{"formula": "manganese bismuth telluride (MnBi2Te4)", "case": "two-dimensional crystal", "xc": "PBE+D3(BJ)", "E_vac − E_CBM [eV]": 4.07}
{"formula": "ordered Cs0.25K0.25Na0.5Au", "sg": "Pmmm", "case": "superlattice with a 3 + 3 repeat", "xc": "PBE", "D_calc [g/cc]": 7.226, "nearest-neighbor distance averaged over all atoms [angstrom]": 3.174, "a-axis length [angstrom]": 3.842, "unit-cell parameter b [angstrom]": 7.790, "lattice parameter c [angstrom]": 23.17, "average distance d_avg from Cs to the 14 nearest atoms [angstrom]": 3.787}
{"formula": "InGaAl2O6", "sg": "Cm", "case": "1 + 1 superlattice", "xc": "optB86b-vdW", "direction-averaged hole mass m_h (harmonic mean) [m₀]": 3.284}
{"formula": "Si6GeCSn4", "sg": "Pmn2_1", "case": "superlattice with a 2 + 2 repeat", "xc": "PBEsol", "D_calc [g/cc]": 4.482, "nearest-neighbor distance averaged over all atoms [angstrom]": 2.337, "a-axis length [angstrom]": 4.010, "unit-cell parameter b [angstrom]": 7.938, "lattice parameter c [angstrom]": 16.95, "average distance d_avg from Ge to the 4 nearest atoms [angstrom]": 2.487}